DFT results

At the r2SCAN+rVV10 level, the reaction Ru(EtCp)2 → C14H17Ru* + H* (by C-H scission; Ru(EtCp)2 = bis(ethylcyclopentadienyl)ruthenium) at a full inhibitor layer of acetic acid (bound by AcOH → C2H3O2* + ½ H2; 6.8 per nm²) on bare cobalt(0001) (slab cell with a surface area of 1.47 nm²) (remark: an unconfirmed saddle; the inhibitors move aside, over an unknown barrier) shows a reacting C-H distance at the transition state of 1.75 Å, a reacting H-Co distance at the transition state of 1.61 Å and a reacting C-Co distance at the transition state of 3.02 Å. According to transition-state theory on HSE06-D3(BJ)//r2SCAN+rVV10, the reaction OH* + phenol → OPh* + H2O on amorphous SiO2 with 4.1 OH per nm² (1.45 nm² cell, gas at 10 Pa) (remark: r2SCAN+rVV10 missed its lab check on sticking probabilities; one patch of a glass that a learned potential made; the adsorbed and transition states count from slightly different forms of the surface; the slab has a lower form) has a Arrhenius activation energy of the reaction from the adsorbed state (250 °C) of 1.47 eV and a log10 of the rate constant of the reaction from the adsorbed state in s⁻¹ (250 °C) of -1.0.